Simulation summary

Calculations on Bi1 Pt3 Se5 in P31m with r2SCAN meta-GGA yield a Se p contribution to the DOS at the Fermi level of 58 %.
With r2SCAN meta-GGA, we obtain for Rh1 Se6 Zr2 in P-31m a Se p contribution to the DOS at the Fermi level of 69 %.
With r2SCAN meta-GGA, we obtain for Pt5 Se8 in C2/m a Se p contribution to the DOS at the Fermi level of 53 %.
With r2SCAN+rVV10, we obtain for Nb2 Pd1 Se6 in C2/m a Se p contribution to the DOS at the Fermi level of 25 %.
Calculations on spinel CuRh2Se4 with r2SCAN meta-GGA yield a Se p contribution to the DOS at the Fermi level of 63 %.
With r2SCAN meta-GGA, we obtain for Cs3 Mo3 Se4 in P63/m a Se p contribution to the DOS at the Fermi level of 14 %.
With r2SCAN meta-GGA, we obtain for Ge2 Rh1 Se6 in P-31m a Se p contribution to the DOS at the Fermi level of 82 %.